Simulation summary

With r2SCAN, we obtain for a (100)-oriented surface of trititanium pentoxide (C2/m, #12) an electron work function of 3.92 eV.

Calculations on Ti3O4 (C2/m) with r2SCAN+U yield a net spin moment of 0.00 μB per atom.